First-principles data

an As dangling bond (backed by one Al, one Ga and one In) with added NH2 near the interface of Al2O3 on As-terminated In0.5Ga0.5As(001), 1.1 Å into the In0.5Ga0.5As from interface 1, the upper As-terminated (001) face of In0.5Ga0.5As against Al2O3 by r2SCAN (remark: one site in one model; the passivant also bonds to other atoms; this method missed its lab check) => d(N-H), q = 0 1.021 angstrom, harmonic N-H stretch wavenumber, charge state 0 3390 1/cm, anharmonic N-H stretch wavenumber, charge state 0 3212 1/cm, harmonic N-D stretch wavenumber at charge state 0 2477 1/cm, anharmonic ν(N-D), q = 0 2382 1/cm
an N vacancy with added 2 H near the interface of Si3N4 on the polar faces of Al0.25Ga0.75N, 1.4 Å into the Al0.25Ga0.75N from interface 1, the metal face, (0001), of Al0.25Ga0.75N against Si3N4 by r2SCAN (remark: one site in one model; its depth differs with its charge; this method missed its lab check) => d(N-H), q = +1 1.032 angstrom, harmonic N-H stretch wavenumber, charge state +1 3179 1/cm, anharmonic N-H stretch wavenumber, charge state +1 2943 1/cm, harmonic N-D stretch wavenumber at charge state +1 2323 1/cm, anharmonic ν(N-D), q = +1 2197 1/cm
SiO2 on Si0.75Ge0.25(001) coherently strained to Si, Si dangling bond (backed by two Si and one Ge, a model of the Pb1 centre) with added NH2 near the interface, at a depth of 1.0 Å in the Si0.75Ge0.25 from interface 1 by r2SCAN (remark: one site in one model; the passivant also bonds to other atoms; its depth differs with its charge; this method missed its lab check) => d(N-H), q = 0 1.023 angstrom, harmonic N-H stretch wavenumber, charge state 0 3410 1/cm, anharmonic N-H stretch wavenumber, charge state 0 3260 1/cm, harmonic N-D stretch wavenumber at charge state 0 2492 1/cm, anharmonic ν(N-D), q = 0 2411 1/cm